Compound, Space group, System, Method, Remark, Result, measured
Ta1 W1, "Cmmm, orthorhombic", +1% uniaxial strain along [010], EAM (force field), -, atomic volume 17 Å³/atom, -
rhombohedral BiAlO3, -, -, PBEsol, doubtful, harmonic average of the effective mass of holes over crystal directions 1.534 mₑ, -
carbon, "Fmmm, orthorhombic", +3% shear strain between [010] and [001], LDA, -, energy difference ΔE with respect to the unstrained lattice -0.103 meV per atom; τ -0.136 GPa, -
zirconium(IV) selenide, "Fm-3m, cubic", -, PBE, -, atomic volume 24 Å³/atom, -
In3ScO6, R3, +3% shear strain between [1-100] and [11-20], PBE, -, energy difference ΔE with respect to the unstrained lattice 2.359 meV per atom; τ 1.955 GPa, -
K4 Pb1 Te3, "I4/mcm, tetragonal", -, PET-OMAD-S (machine-learned potential), -, elastic stiffness coefficient c44 5.72 GPa; ν_VRH 0.316; polycrystalline longitudinal sound velocity 2.560 km/s; vt (polycrystal) 1.327 km/s; Debye temperature from elastic constants 134.7 K, -
Al2 As1 Ga2 Sb3, "Fmm2, orthorhombic", -, PBEsol, -, computed direct band gap 0.482 eV, -
CeCo2SnGe, I4mm, -, PBE, -, maximum local spin moment 0.541 μ_B, -
tetragonal scheelite KO4I, -, -, PBE, -, low-frequency dielectric constant 6, "static permittivity = 5.09 (scheelite structure, polycrystal, 298 K)"
zinc-blende GaP, F-43m, +2.4% biaxial strain in the (001) plane, MACE-MPA-0 (machine-learned potential), -, energy difference ΔE with respect to the unstrained lattice 8.860 meV per atom; direction-averaged in-plane stress σip (positive for tension) 2.806 GPa, -
Ni1 Pt1, "R-3m, rhombohedral", -1% biaxial strain in the (0001) plane, MEAM (force field), -, atomic volume 13 Å³/atom, -
rock-salt NaCl, "Fm-3m, cubic", -, r2SCAN, -, a 5.593 Å; ρ 2.218 g/cc; average nearest-neighbor distance 2.797 Å, "a = 5.63 Å (NaCl type, 298 K), density = 2.17 g/cm³ (rock salt)"
Bi1 O6 Sn2 Ta1, "R-3, rhombohedral", -, vdW-DF-cx, -, ΔEf -2.0 eV per atom, -
Al2 La1 O6 Y1, "P4/mmm, tetragonal", -1.5% biaxial strain in the (001) plane, PBE, -, computed band-gap energy 2.9 eV, -
C2 Mn1 O6 Tl2, "R-3, rhombohedral", -, PBE+U, -, net spin moment 0.0 μB per atom, -
Al2 C4 Ta3 Ti3, "P-3m1, trigonal", -, PBEsol, -, ρ 8.550 g/cc; average nearest-neighbor distance 2.247 Å; a 3.080 Å; cell length c 18.64 Å; average distance from the Ta site to its first coordination shell 2.180 Å, -